1. KTlSn2Br6 in R3: PBEsol+SOC (remark: doubtful: it includes the strain energy of another functional's geometry) energy of mixing from TlSnBr3 and KSnBr3 in the R3c structure -0.140 meV/atom